DFT results

In₅IrZr (space group P4/mmm) | r2SCAN | mean interband ε2 from 800 to 2500 nm: 24
Al₃B₄CdO₁₂ (space group R32) | r2SCAN | nearest neighbours (B–O): 1.36 Å | nearest neighbours (Al–O): 1.86 Å | nearest neighbours (Cd–O): 2.35 Å